Computed values

[r²SCAN] 3C-SiC (F-43m) with Bi on 1.56% of the C sites (7.6×10²⁰ cm⁻³), periodic array of neutral dopants, at the undoped r2SCAN lattice, no spin-orbit coupling (remark: not checked against measurements): Fermi level above the conduction band edge (undoped host with as many electrons in rigid bands) = 0.421 eV, density of states at the Fermi level (undoped host with as many electrons in rigid bands) = 2.9e+21 per eV per cm³
[r2SCAN+rVV10] gaseous butylphosphonic acid (BuPO3H2), C atom (bonded to 3 H and C), isolated molecule: bond length C-H = 1.09 Å, bond length C-C = 1.52 Å
[RPBE] boron at a Σ3 (112)[1-10] symmetrical tilt grain boundary in face-centered cubic iridium, 1.38 solute atoms per nm² (remark: the same calculation in r2SCAN missed its lab check): segregation energy from its most stable site in bulk Ir (negative if bound) (most stable site) = -1.45 eV
[optB88-vdW//r2SCAN+rVV10] pristine TiN(100), tricarbonyl(trimethylenemethane)ruthenium adsorbed on a full inhibitor layer of acetylacetone (enol) (bound by Hacac → C5H7O2* + ½ H2; 3.4 per nm²), less one molecule per cell,, 1.78 nm² cell (remark: not checked against measurements; its electronic state is in doubt): molecular adsorption energy (negative if bound) = -0.50 eV
[ωB97M-V//ωB97X-D3(BJ)] gas-phase reaction NiO⁻ → Ni⁻ + O (remark: not checked against measurements; the double hybrid and the other functionals disagree; a ground state's spin is unsure): dissociation energy at 0 K = 3.96 eV
[r2SCAN molecular dynamics] Si0.5Ge0.5(100)-(2×1):H surface (initially one H per dimer atom) with HCl added at a coverage of 3.3 nm⁻², recoil ejection of GeH2 from the surface, kick along the outward normal to the group GeH2 as a whole, which has 2 Ge-Ge bonds to the surface and whose Ge lies 3.37 Å below the highest atom, 1.22 nm² cell at 0 K, one trajectory after a recoil of 5.147 eV: kinetic energy of the GeH2 along the normal (at 249.87 fs) = 0.34 eV, kinetic energy of the GeH2 along the normal (at 304.87 fs) = 0.35 eV, kinetic energy of the GeH2 along the normal (at 355.47 fs) = 0.37 eV, kinetic energy of the GeH2 along the normal (at 406.07 fs) = 0.38 eV
[GGA-PBEsol] Σ83 (735)[11-2] symmetric tilt grain boundary in bcc W (remark: not checked against measurements): work of separation = 5.21 J/m²
[r²SCAN] wurtzite AlN, C_N-V_N associate, in the lowest form on its migration path (remark: a rival form or path lies close; not checked against measurements): relaxation volume (charge 0) = 2.8 Å³
[optB88-vdW//rev-vdW-DF2] reaction of adsorbed RhCl3 with adsorbed SiCl3 to form adsorbed RhCl2 and SiCl4 on silicon-terminated RhSi(011) (MnP-type structure with b < a < c) (remark: this method puts whole depositions too far uphill): reaction energy (each species adsorbed separately) = 0.50 eV
[CCSD(T)//ωB97X-D3(BJ)] gaseous AlH(nPr), name: hydrido(propyl)aluminium: adiabatic ionization energy = 6.26 eV
[GGA-PBEsol] Mo [Im-3m], (6 5 -1) surface, unreconstructed, vicinal to (110) (remark: not checked against measurements): surface energy = 3.29 J/m²
[rev-vdW-DF2 on r2SCAN+rVV10 geometries] glassy TiO2, one H2O molecule, at one cell's lowest site, centred 1.9 Å from the nearest atom of the undisturbed glass, closest contact H to O 1.45 Å (remark: not checked against measurements; a learned potential made the glass; for the intact gas, which may also react with the glass): solution energy (from the free gas, negative if bound) = -0.52 eV
[PBE0-D3(BJ)] gas-phase reaction SnMe3(SiCl3) → SnMe3 + SiCl3: bond dissociation enthalpy at 298 K = 284.7 kJ/mol, reaction entropy at 298 K and 1 bar = 177 J/(mol K)
[r²SCAN] monoclinic HfO2 [P21/c], interstitial copper diffusion, path: the lowest for long-range travel, charge +2 (remark: a rival form or path lies close; the supercell may bias an open shell's anisotropy; not checked against measurements): lowest principal value of the saddle's elastic dipole less the ground state's orientation average (positive if it expands the crystal) = 0.5 eV, middle principal value of the saddle's elastic dipole less the ground state's orientation average (positive if it expands the crystal) = 10.9 eV, highest principal value of the saddle's elastic dipole less the ground state's orientation average (positive if it expands the crystal) = 17.5 eV
[rev-vdW-DF2] hydroxylated bixbyite In2O3(111) slab carrying 3.4 bridge-bonded OH per nm², band of the bend of OH bonded to three In (the lower in wavenumber of 2 such; 3 modes per cell) at the reacting site before the step O-H* + HfCl4 → O-HfCl3* + HCl, 1.8 nm² cell (remark: not checked against measurements): infrared intensity (per cell, field normal to the surface) = 5.2 km/mol
[CCSD(T)//ωB97X-D3(BJ)] electron-impact ion-pair formation from gas-phase WSF giving WF⁺ and S⁻ (remark: not checked against measurements): thermochemical threshold energy at 0 K = 11.67 eV